1. LiTaF3 [P63/mmc, #194]: r2SCAN meta-GGA V/N 17.2 Å3/atom